[DFT (r2SCAN)] VW (Pm-3m, no. 221): B0 = 259 GPa